Calculated properties

HSE03 predicts that the (001) surface of rock-salt CaS [Fm-3m] (8.5 Å film) has an electron affinity of 1.97 eV. GGA-PBE gives the (001) facet of clinoenstatite-type magnesium metagermanate (film 7.6 angstroms in thickness) an electron affinity of 4.59 eV. HSE06@PBE predicts that the (0001) facet of β-germanium(IV) nitride [P6$_{3}$/m] (film 6.2 angstroms in thickness) has an electron affinity of 4.83 eV. GGA-PBEsol gives the (010) facet of BaNCSCl [P2$_{1}$/m] (film 9.1 angstroms in thickness) an electron affinity of 1.76 eV. PBE+D3 gives a sheet of ZnSe (zinc(II) selenide) [P4/nmm] (1-layer slab) an electron affinity of 3.49 eV. Measurements on ZnSe (cubic, F-43m) find an electron affinity of 4.09 eV. vdW-DF2 predicts that the (110) facet of LiPS$_{3}$ [C2/m] (film 11.3 angstroms in thickness) has an electron affinity of 4.34 eV. DFT-LDA predicts that a sheet of HfSSe [P3m1] (layer count 2) (remark: doubtful) has an electron affinity of 5.30 eV. PBE+D3(BJ) gives a sheet of CuSiO$_{3}$ (copper metasilicate) [Pmma] (layer count 2) (remark: not the ground state) an electron affinity of 5.68 eV. GGA-PBE predicts that the (010) facet of Pb$_{5}$S$_{4}$Se [C2/m] (film 4.3 angstroms in thickness) has an electron affinity of 3.11 eV. GGA-PBE gives the (100) surface of CdSn2O3 [C2/m] (13.7 Å film) an electron affinity of 2.93 eV. GGA-PBEsol gives the (010) facet of In$_{3}$PAs$_{2}$ [Imm2] (film 19.2 angstroms in thickness) an electron affinity of 4.39 eV. HSE06@PBE predicts that a sheet of 4H-tin(IV) sulfide (layer count 2) has an electron affinity of 5.04 eV. Experimentally, SnS2 (P-3m1) has an electron affinity of 4.2 eV. HSE06@PBE predicts that the (100) surface of Zn3O2S [Imm2] (7.0 Å film) has an electron affinity of 4.08 eV. r²SCAN predicts that the (001) surface of LiCu2F5 [Cmcm] (9.7 Å film) has an electron affinity of 7.00 eV. GGA-PBEsol predicts that the (11$\bar{2}$0) facet of CuPt-type InGaAs$_{2}$ (film 8.3 angstroms in thickness) has an electron affinity of 3.95 eV. PBEsol+D3(BJ) predicts that the (010) facet of Cd$_{2}$SSe [Pmc2$_{1}$] (film 7.3 angstroms in thickness) has an electron affinity of 4.16 eV. PBE+D3(BJ) predicts that the (101) facet of defect stannite zinc thiogallate (film 18.6 angstroms in thickness) has an electron affinity of 4.02 eV. PBE+D3(BJ) gives the (110) facet of orthorhombic tridymite (silicon dioxide) [C222$_{1}$] (film 4.4 angstroms in thickness) an electron affinity of 2.91 eV. Measurements on SiO2 (amorphous) find an electron affinity of 0.9 eV (298 K). HSE06@PBE gives a sheet of Sb$_{2}$SeTe$_{2}$ [R3m] (1-layer slab) (remark: doubtful) an electron affinity of 3.81 eV. r2SCAN+rVV10 predicts that a sheet of GeSb$_{2}$Te$_{4}$ (GST124) [R3m] (1-layer slab) (remark: doubtful) has an electron affinity of 4.72 eV. GGA-PBE gives the (11$\bar{2}$0) facet of CdHgSeTe [P3m1] (film 6.8 angstroms in thickness) an electron affinity of 4.10 eV. GGA-PBEsol predicts that the (11$\bar{2}$0) facet of InGaZnO$_{4}$ (IGZO) [R3m] (film 8.2 angstroms in thickness) has an electron affinity of 4.53 eV. HSE predicts that the (010) facet of In$_{2}$AlPSb$_{2}$ [Imm2] (film 11.0 angstroms in thickness) (remark: doubtful: the step to a band edge, which was taken from another method's bands, may not hold here) has an electron affinity of 4.00 eV. GGA-PBE predicts that the (001) facet of TiGe$_{2}$O$_{6}$ [C2] (film 5.9 angstroms in thickness) has an electron affinity of 4.99 eV.